Crystal, Case, Theory, Remark, Result
"W(110)-(2×1)-O (0.5 ML, threefold hollow sites)", "reaction H2 → H* + H* (with one H going to the surface's O), at a gas pressure of 10 Pa, in a 1.13 nm² simulation cell", transition-state theory on r2SCAN+rVV10, this method missed its lab check on barriers; a lower path may exist; with estimated vibrations, log10 of the prefactor of the reaction from the adsorbed state in s⁻¹ (250 °C) 10.4; log10 of the rate constant of the reaction from the adsorbed state in s⁻¹ (250 °C) 2.9
bare Ru(0001), "reaction [C2H3O2]* + Ru(EtCp)(NC4H4) → EtCp* + [C2H3O2]Ru(NC4H4)* (Ru(EtCp)(NC4H4) = (ethylcyclopentadienyl)(pyrrolyl)ruthenium) at a full inhibitor layer of acetic acid (bound by AcOH → C2H3O2* + ½ H2; 7.6 per nm²), less one molecule per cell,, 1.57 nm² cell, gas at 10 Pa", transition-state theory on r2SCAN+rVV10, "not checked against measurements; from a constrained structure, not a true saddle; with estimated vibrations", log10 of the prefactor of the reaction from the adsorbed state in s⁻¹ (250 °C) 12.9; log10 of the rate constant of the reaction from the adsorbed state in s⁻¹ (250 °C) -33.6
amorphous Al2O3 with 7.2 OH/nm², "reaction O-H* + Mo(PhEt)2 → O-Mo(PhEt)(PhEt·H)* (Mo(PhEt)2 = bis(ethylbenzene)molybdenum) at a full inhibitor layer of acetylacetone (enol) (bound by Hacac + OH* → C5H7O2* + H2O; 3.6 per nm²), at a gas pressure of 10 Pa, in a 1.11 nm² simulation cell", transition-state theory on r2SCAN+rVV10, not checked against measurements; a higher saddle may lie on the way; crowded by its periodic images; one patch of a glass that a learned potential made; the slab has a lower form; with estimated vibrations, log10 of the prefactor of the reaction from the adsorbed state in s⁻¹ (250 °C) 12.2; log10 of the rate constant of the reaction from the adsorbed state in s⁻¹ (250 °C) -32.1
amorphous SiO2 with 4.1 OH/nm², "reaction O-H* + Ru(chd)(CO)3 → O-Ru(CO)3(chd·H)* (Ru(chd)(CO)3 = tricarbonyl(1,3-cyclohexadiene)ruthenium) at a full inhibitor layer of trimethoxy(propyl)silane (bound by Si(nPr)(OMe)3 + H* → SiC5H13O2* + CH4O; 2.8 per nm²), at a gas pressure of 10 Pa, in a 1.45 nm² simulation cell", transition-state theory on r2SCAN+rVV10, "not checked against measurements; from a constrained structure, not a true saddle; one patch of a glass that a learned potential made; the slab has a lower form; with estimated vibrations", log10 of the prefactor of the reaction from the adsorbed state in s⁻¹ (250 °C) 12.5; log10 of the rate constant of the reaction from the adsorbed state in s⁻¹ (250 °C) -41.8
amorphous TiO2 with 4.1 OH/nm², "reaction [C5H7O2]* + MoCl5 → Cl* + [C5H7O2]MoCl4* at a full inhibitor layer of acetylacetone (enol) (bound by Hacac + OH* → C5H7O2* + H2O; 2.0 per nm²), at a gas pressure of 10 Pa, in a 1.46 nm² simulation cell", transition-state theory on r2SCAN+rVV10, "not checked against measurements; from a constrained structure, not a true saddle; one patch of a glass that a learned potential made; the constraint may raise the top; with estimated vibrations", log10 of the prefactor of the reaction from the adsorbed state in s⁻¹ (400 °C) 11.9; log10 of the rate constant of the reaction from the adsorbed state in s⁻¹ (400 °C) 10.2
bare TiN(100), "reaction Ru(PhEt)(Et-chd) → Ru(PhEt)* + Et-chd* (Ru(PhEt)(Et-chd) = (1-ethyl-1,4-cyclohexadiene)(ethylbenzene)ruthenium) at a full inhibitor layer of butylphosphonic acid (bound by BuPO3H2 → PC4H10O3* + ½ H2; 5.6 per nm²), less one molecule per cell,, 1.78 nm² cell, gas at 10 Pa", transition-state theory on r2SCAN+rVV10, "not checked against measurements; a surface atom is drawn up, over an unknown barrier; from a constrained structure, not a true saddle; its electronic state is in doubt; with estimated vibrations", log10 of the prefactor of the reaction from the adsorbed state in s⁻¹ (250 °C) 13.9; log10 of the rate constant of the reaction from the adsorbed state in s⁻¹ (250 °C) -67.8
bare Cu(111), "reaction [CH3O3S]* + HfCl4 → Cl* + [CH3O3S]HfCl3* at a full inhibitor layer of methanesulfonic acid (bound by MeSO3H → CH3SO3* + ½ H2; 5.4 per nm²), 1.48 nm² cell, gas at 10 Pa", transition-state theory on r2SCAN+rVV10, not checked against measurements; the reference layer relaxed to a lower form; with estimated vibrations, log10 of the prefactor of the reaction from the adsorbed state in s⁻¹ (250 °C) 13.1; log10 of the rate constant of the reaction from the adsorbed state in s⁻¹ (250 °C) 1.8
bare Mo(110), "reaction Hhfac → hfac* + H* (by O-H scission; Hhfac = hexafluoroacetylacetone (enol)), 1.12 nm² cell, gas at 10 Pa", transition-state theory on r2SCAN+rVV10, this method missed its lab check on sticking probabilities; a lower path may exist; with estimated vibrations, log10 of the prefactor of the reaction from the adsorbed state in s⁻¹ (250 °C) 13.6; log10 of the rate constant of the reaction from the adsorbed state in s⁻¹ (250 °C) 5.7
a-Si3N4 with 4.3 NH2/nm² and 4.3 NH/nm², "reaction [C5H7O2]* + Hf(OtBu)4 → OtBu* + [C5H7O2]Hf(OtBu)3 (Hf(OtBu)4 = tetrakis(tert-butoxo)hafnium) at a full inhibitor layer of acetylacetone (enol) (bound by Hacac + NH2* → C5H7O2* + NH3; 3.4 per nm²), less one molecule per cell,, at a gas pressure of 10 Pa, in a 1.16 nm² simulation cell", transition-state theory on r2SCAN+rVV10, "not checked against measurements; crowded by its periodic images; from a constrained structure, not a true saddle; its edge-sharing tetrahedra may be unusually reactive; one patch of a glass that a learned potential made; the slab has a lower form; with estimated vibrations", log10 of the prefactor of the reaction from the adsorbed state in s⁻¹ (250 °C) 13.1; log10 of the rate constant of the reaction from the adsorbed state in s⁻¹ (250 °C) -35.3
"disordered RuO2 layer on Ru(0001), with 3.8 OH per nm² (a model of ruthenium's native oxide)", "reaction O-[C3H9Si]* + Hf(NMe2)4 → O-Hf(NMe2)3* + [C3H9Si]NMe2 (Hf(NMe2)4 = tetrakis(dimethylamido)hafnium) at a full inhibitor layer of (dimethylamino)trimethylsilane (bound by SiMe3(NMe2) + H* → SiC3H9* + C2H7N; 2.5 per nm²), less one molecule per cell,, 1.57 nm² cell, gas at 10 Pa", transition-state theory on r2SCAN+rVV10, "not checked against measurements; from a constrained structure, not a true saddle; one patch of a glass that a learned potential made; other bonds change too; the top may be a constrained point on the way into the layer; with estimated vibrations", log10 of the prefactor of the reaction from the adsorbed state in s⁻¹ (250 °C) 10.0; log10 of the rate constant of the reaction from the adsorbed state in s⁻¹ (250 °C) -14.3
amorphous HfO2 with 6.7 OH/nm², "reaction O-[C5H13O2Si]* + Hf(NMe2)4 → O-Hf(NMe2)3* + [C5H13O2Si]NMe2* (Hf(NMe2)4 = tetrakis(dimethylamido)hafnium) at a full inhibitor layer of trimethoxy(propyl)silane (bound by Si(nPr)(OMe)3 + H* → SiC5H13O2* + CH4O; 2.5 per nm²), less one molecule per cell,, at a gas pressure of 10 Pa, in a 1.19 nm² simulation cell", transition-state theory on r2SCAN+rVV10, "not checked against measurements; from a constrained structure, not a true saddle; one patch of a glass that a learned potential made; the true top may be higher; with estimated vibrations", log10 of the prefactor of the reaction from the adsorbed state in s⁻¹ (250 °C) 7.5; log10 of the rate constant of the reaction from the adsorbed state in s⁻¹ (250 °C) -7.4
amorphous Ta2O5 with 4.7 OH/nm², "reaction Hacac → acac* + H* (by O-H scission; Hacac = acetylacetone (enol)), at a gas pressure of 10 Pa, in a 1.27 nm² simulation cell", transition-state theory on r2SCAN+rVV10, this method missed its lab check on sticking probabilities; one patch of a glass that a learned potential made; the slab has a lower form; with estimated vibrations, log10 of the prefactor of the reaction from the adsorbed state in s⁻¹ (250 °C) 12.7; log10 of the rate constant of the reaction from the adsorbed state in s⁻¹ (250 °C) 11.1
hydroxylated monoclinic ZrO2 (-111) surface with a bridging OH density of 4.5 nm⁻², "reaction [C5H13O2Si]* + Ru(tmm)(CO)3 → [C5H13O2Si]Ru(tmm)(CO)2* + CO (Ru(tmm)(CO)3 = tricarbonyl(trimethylenemethane)ruthenium) at a full inhibitor layer of trimethoxy(propyl)silane (bound by Si(nPr)(OMe)3 + H* → SiC5H13O2* + CH4O; 2.3 per nm²), at a gas pressure of 10 Pa, in a 1.33 nm² simulation cell", transition-state theory on r2SCAN+rVV10, "not checked against measurements; from a constrained structure, not a true saddle; with estimated vibrations", log10 of the prefactor of the reaction from the adsorbed state in s⁻¹ (250 °C) 13.2; log10 of the rate constant of the reaction from the adsorbed state in s⁻¹ (250 °C) -30.1
"Si(100)-(2×1), with one Cl on each dimer atom", "reaction MoO2Cl2 → MoOCl* + O* + Cl* (in which further bonds part too, opening one of the surface's Si-Si bonds, with one of its O inserted into a bond of the surface), 1.18 nm² cell, gas at 10 Pa", transition-state theory on r2SCAN+rVV10, this method missed its lab check on sticking probabilities; a lower path may exist; a structure isn't fully relaxed; its electronic state is in doubt; other bonds change too; the saddle may be that of another motion; with estimated vibrations, log10 of the prefactor of the reaction from the adsorbed state in s⁻¹ (250 °C) 10.9; log10 of the rate constant of the reaction from the adsorbed state in s⁻¹ (250 °C) -2.5